Compound & Space group & Case & measured & Functional & Result \\
\hline
FeCo2Pt & P2/m & - & - & revPBE & electronic density of states near the Fermi level (within about 0.2 eV) 0.892 states/eV per atom; Fermi velocity averaged over the Fermi surface 2.996 10⁵ m/s; spin polarisation of the electronic states near the Fermi level -62.43 %; maximum spin magnetic moment on a single atom 2.716 μ_B \\
CdSnSe2 & P4mm & with the lattice vectors of CdSnS2 & - & DFT (LDA) & electronic density of states near the Fermi level (within about 0.2 eV) 0.330 states/eV per atom \\
ordered MoS0.5Se1.5 & P3m1 & - & - & rev-vdW-DF2 & electronic density of states near the Fermi level (within about 0.2 eV) 0.379 states/eV per atom \\
tantalum(III) nitride & Fm-3m & with the lattice vectors of ZrN & unstrained TaN (hcp): Young's modulus = 575.6 GPa & DFT (PBEsol) & electronic density of states near the Fermi level (within about 0.2 eV) 0.488 states/eV per atom; G_VRH 77.42 GPa; modulus of elasticity (Hill average) 206.0 GPa; elastic stiffness constant C11 406.3 GPa; elastic stiffness constant C12 100.9 GPa; elastic stiffness constant C44 47.31 GPa \\